We ran PET-OMat-S (machine-learned potential) on Ir₂Mg₃Si₂Zn (P3m1, trigonal) and found that its elastic constant C44 is 67.95 GPa, its Poisson's ratio (Hill average) is 0.246, its longitudinal speed of sound in a polycrystal is 5.317 km/s, its transverse speed of sound in a polycrystal is 3.086 km/s and its elastic Debye temperature is 401.6 K.
When GeNb3C3Sn (R3m) is calculated with PET-OMAD-S (machine-learned potential), the elastic constant C44 is 14.18 GPa, the Poisson's ratio (Hill average) is 0.406, the longitudinal speed of sound in a polycrystal is 5.352 km/s, the transverse speed of sound in a polycrystal is 2.129 km/s and the elastic Debye temperature is 284.4 K.
When CdHg₅Se₃Te₃ (P3m1, trigonal) is calculated with PBEsol, the elastic constant C44 is 11.24 GPa, the Poisson's ratio (Hill average) is 0.367, the longitudinal speed of sound in a polycrystal is 2.876 km/s, the transverse speed of sound in a polycrystal is 1.319 km/s and the elastic Debye temperature is 140.0 K.
We ran SevenNet-0 (machine-learned potential) on AsMgNaO₄ (I-4, tetragonal) and found that its elastic constant C44 is 21.42 GPa, its Poisson's ratio (Hill average) is 0.313, its longitudinal speed of sound in a polycrystal is 4.855 km/s, its transverse speed of sound in a polycrystal is 2.533 km/s and its elastic Debye temperature is 335.7 K.
When Ta₄V₃ (P6/mmm, hexagonal) is calculated with SevenNet-l3i5 (machine-learned potential), the elastic constant C44 is 43.12 GPa, the Poisson's ratio (Hill average) is 0.405, the longitudinal speed of sound in a polycrystal is 4.261 km/s, the transverse speed of sound in a polycrystal is 1.700 km/s and the elastic Debye temperature is 225.2 K.
When C₂N₄Ti₃V₃ (P3m1, trigonal) is calculated with MACE-MPA-0 (machine-learned potential), the elastic constant C44 is 172.9 GPa, the Poisson's ratio (Hill average) is 0.267, the longitudinal speed of sound in a polycrystal is 9.243 km/s, the transverse speed of sound in a polycrystal is 5.211 km/s and the elastic Debye temperature is 823.4 K.
When CaNaP (P4/nmm, tetragonal) is calculated with PET-MAD-S 1.6 (machine-learned potential), the elastic constant C44 is 31.94 GPa, the Poisson's ratio (Hill average) is 0.220, the longitudinal speed of sound in a polycrystal is 5.983 km/s, the transverse speed of sound in a polycrystal is 3.587 km/s and the elastic Debye temperature is 416.0 K.
When CGaTaZr (P-3m1, trigonal) is calculated with MACE-MPA-0 (machine-learned potential), the elastic constant C44 is 102.3 GPa, the Poisson's ratio (Hill average) is 0.249, the longitudinal speed of sound in a polycrystal is 5.343 km/s, the transverse speed of sound in a polycrystal is 3.090 km/s and the elastic Debye temperature is 408.1 K.